Nb2Te (P4/nmm, tetragonal) | HSE06+D3(BJ) (remark: without LO-TO splitting) | highest zone-center phonon frequency 260 cm⁻¹
Al2AgNiRu (I4mm, tetragonal), biaxially strained by +2.25% in the (001) plane | r2SCAN meta-GGA | energy relative to the unstrained cell 10.62 meV/atom | mean in-plane stress, positive in tension 5.523 GPa
PtPdSr2Sb2 (Pc, monoclinic) | MACE-MPA-0 (machine-learned potential) | formation energy -0.94 eV per atom
ordered In0.75Ga0.25Sb (Amm2, orthorhombic) | mBEEF (remark: doubtful: it includes the strain energy of another functional's geometry) | formation energy -0.18 eV per atom